crystal & space group & case & method & transition-state platinum magnetic moment [μB] & transition-state relaxation volume [Å^3] & nearest platinum-aluminum distance at the transition state [Å] & nearest platinum-nickel distance at the transition state [Å] \\
\hline
Ni2Al3 & P-3m1 & Pt migration by the vacancy mechanism, on Ni's site, paired with a vacancy of Ni & r2SCAN & 0 & 6.4 & 2.38 & 2.86 \\